[r2SCAN+rVV10] Cl6HgRuTl (space group C2): mean Bader basin volume (Tl) = 29.8 Å³, mean Bader basin volume (Hg) = 21.5 Å³, mean Bader basin volume (Ru) = 13.3 Å³, mean Bader basin volume (Cl) = 28.4 Å³
[r2SCAN] Cl2F4HfK2 (space group C2/m): electrons per atom (filled shells, K 3p) = 6.0, band centre from the valence band top (filled shells, K 3p) = -10.40 eV, electrons per atom (filled shells, Hf 5d) = 1.6, band centre from the valence band top (filled shells, Hf 5d) = -2.74 eV, electrons per atom (filled shells, Cl 3p) = 5.6, band centre from the valence band top (filled shells, Cl 3p) = -0.62 eV
[r2SCAN] Rh4Sc2ZnZr (space group R-3m): mean Bader charge (Sc) = 1.58 e, mean Bader charge (Zr) = 1.64 e, mean Bader charge (Rh) = -1.25 e, mean Bader charge (Zn) = 0.19 e
[r2SCAN] SrAl2Ge2 (space group Pnma): mean Bader charge (Sr) = 1.43 e, mean Bader charge (Al) = 1.70 e, mean Bader charge (Ge) = -2.42 e
[r2SCAN] CdCsF6Y (space group Imma): energy above hull = 92 meV/atom, cohesive energy = 4.66 eV/atom, density = 3.90 g/cm³
[r2SCAN] CaPtZn11 (space group C2/m): volume = 15.5 Å³ per atom
[r2SCAN] MgSc6Zr (space group P4/mmm): volume = 24.5 Å³ per atom
[r2SCAN+rVV10] ZnBeTe2 (space group R3m): quadrupole coupling size (Be) = 0.054 MHz, highest NQR line (Be) = 0.027 MHz